We ran r2SCAN meta-GGA on NaMnSi2O6 (C2/c) and found that its current spin polarization along the optimal direction is 0.0 %, its maximal altermagnetic spin-splitting energy is 0.00 eV and its average altermagnetic (AM) splitting of opposite-spin bands is 0.000 eV.
We ran r2SCAN meta-GGA on tetragonal potassium hexachloromolybdate(IV) (I4/mmm) and found that its current spin polarization along the optimal direction is 0.0 %, its maximal altermagnetic spin-splitting energy is 0.00 eV and its average altermagnetic (AM) splitting of opposite-spin bands is 0.000 eV.
We ran r2SCAN meta-GGA on tetragonal copper iron diselenide (P4̄2m) and found that its current spin polarization along the optimal direction is 0.0 %, its maximal altermagnetic spin-splitting energy is 0.00 eV, its average altermagnetic (AM) splitting of opposite-spin bands is 0.000 eV and its altermagnetic (AM) stabilisation energy ΔE = min(E_non-AM) − min(E_AM) is -27.2 meV per magnetic atom.
When monoclinic rubidium copper trichloride (C2/c) is calculated with r2SCAN meta-GGA, the current spin polarization along the optimal direction is 0.0 %, the maximal altermagnetic spin-splitting energy is 0.00 eV, the average altermagnetic (AM) splitting of opposite-spin bands is 0.000 eV and the altermagnetic (AM) stabilisation energy ΔE = min(E_non-AM) − min(E_AM) is -11.2 meV per magnetic atom.